Computed values

platinum silicide (Pt2Si) [I4/mmm] by MS-PBEl -> DOS within ~0.4 eV of EF 0.271 states/eV per atom